First-principles data

Compound  Space group  System  Theory  Remark  Result
non-crystalline Hf2Si2O5N2  -  reaction Si-N + H2 → Si-H + H-N of one molecule with one Si-N bond, one typical 1.69 Å Si–N bond, bonded neighbours: 2 O and 2 N for the target Si, 3 Si for the outgoing N, whose back-bonds lie at 120° and 151° to the bond  r2SCAN+rVV10  a learned potential made the glass  ZPE(pre-reaction complex) − ZPE(free molecule) − ZPE(empty glass) 0.09 eV
InAl3As4 (indium aluminum arsenide)  P-43m, No. 215  Y_Al, atomically ordered alloy, each species in equilibrium with its pure elemental phase  rev-vdW-DF2 with HSE06 band edges  not checked against measurements  formation energy for EF in the middle of the band gap -0.15 eV; favoured charge state with the Fermi energy at the middle of the band gap 0.00 e
amorphous In-Ga-Zn oxide (In:Ga:Zn = 4:2:3)  -  O atom (neighbours Ga at 2.04 Å (which has 5 O), Zn at 2.06 Å (4 O), In at 2.11 Å (4 O), In at 2.26 Å (6 O); 2.77 Å from the defect) at an O vacancy (charge +2; the missing O was bonded to 1 In, 1 Ga and 1 Zn; nearest metals In at 2.3 Å, Zn at 2.7 Å, Zn at 2.7 Å, Ga at 3.2 Å and Ga at 3.4 Å)  r2SCAN with half a core hole  such values missed their lab check; a learned potential made the glass; includes a lasting rearrangement of the glass  O K-edge onset energy relative to that of the same atom in the defect-free cell -1.12 eV; shift of the intensity-weighted mean energy of the O K-edge absorption vs. the same atom with the defect absent -0.32 eV
Ca/1H-WSe2 monolayer with one upper-face Se monovacancy (one Ca atom, no substrate)  -  adsorption from the upper side, 80 sheet atoms per supercell  r2SCAN+rVV10  -  absolute HOMO level on the vacuum scale, atom side -4.33 eV; LUMO energy relative to the vacuum level on the atom's side -3.54 eV